PBEsol run on wz-GaN:Li,Nb with 4.17% Li and 4.17% Nb as percentages of all cation sites, stress-free, one quasi-random Ga44Li2Nb2N48 cell, uniform polarization reversal through the layered hexagonal structure (remark: the same calculation in r2SCAN+rVV10 missed its lab check; real films switch at far lower fields) finished: homogeneous-switching coercive field from the path's steepest slope, forward = 31.6 MV/cm, intrinsic coercive field for backward switching, from the steepest slope of the energy path = 29.7 MV/cm
optB88-vdW on rev-vdW-DF2 geometries run on clean NiAl(110), ordered monolayer of the carboxylic acid C9H18O2 (R-COOH → RCOO* + ½ H2, R = octyl), 3.46 molecules per nm², 2 per cell (remark: not checked against measurements) finished: grafting energy per molecule from the vapour onto the ungrafted surface (favourable when negative) = -2.48 eV
PBE0-D4//rev-vdW-DF2 run on gaseous Ti2(OiPr)4Cl4 in the saturated vapor over solid Ti2(OiPr)4Cl4, molecular crystal, space group P21/c, 2 formula units per primitive cell (remark: the same calculation in rev-vdW-DF2 missed its lab check on differences between like compounds; melting and decomposition are ignored; this method overstates metal-organics' vapor pressures, on average over tenfold; a very soft mode may overstate the entropy and pressure) finished: mole fraction at T(P_vap = 1 Torr) = 2.2e-07
ωB97X-D3(BJ) run on transition state of the gas-phase protolysis Ru(CH3)Cp(CO)2 + CH3OH → Ru(CH3O)Cp(CO)2 + CH4, singlet path, step 1 of 2 finished: ruthenium–carbon distance for the bond that the reaction cleaves = 2.29 Å, MBO(Ru–C) for the bond broken during the reaction = 0.63, hydrogen–oxygen distance for the bond that the reaction cleaves = 1.20 Å, MBO(H–O) for the bond broken during the reaction = 0.47, ruthenium–oxygen distance for the bond that the reaction forms = 2.82 Å, Mayer bond order (MBO) of the Ru–O bond created during the reaction = 0.00